Formula	Theory	Remark	log10 of the ratio of reaction rate to collision rate at 100 °C in the high-pressure limit	log10 of the ratio of reaction rate to collision rate at 200 °C in the high-pressure limit	log10 of the ratio of reaction rate to collision rate at 300 °C in the high-pressure limit	log10 of the ratio of reaction rate to collision rate at 400 °C in the high-pressure limit
gas-phase ligand exchange NbCp(CO)4 + AlCl3 → NbCl(CO)4 + AlCpCl2	transition-state theory with Eckart tunneling on ωB97M-V//ωB97X-D3(BJ)	not checked against measurements; in ωB97M-V at 300 °C it's limited by the products' separation, so only an upper bound; one step's saddle wasn't found in DFT	-21.2	-16.5	-13.5	-11.4
gas-phase addition MoO2Br2 + SiH3N(CH3)2 → MoO(N(CH3)2)(SiH3O)Br2	transition-state theory with Eckart tunneling on ωB97M-V//ωB97X-D3(BJ)	not checked against measurements; may be far slower at low pressure	-10.1	-9.5	-9.1	-8.8
protolytic elimination of CH4 from Pt(CH3O)(CH3)(CO)2 + CH3OH to form Pt(CH3O)2(CO)2 in the gas phase	transition-state theory with Eckart tunneling on ωB97M-V//ωB97X-D3(BJ)	this method missed its lab check on rates	-31.9	-26.5	-22.8	-20.2
protonolysis reaction SnCl4 + CH3C(O)OH → Sn(CH3C(O)O)Cl3 + HCl in the gas phase	transition-state theory with Eckart tunneling on ωB97M-V//ωB97X-D3(BJ)	this method missed its lab check on rates	-10.6	-9.5	-8.7	-8.1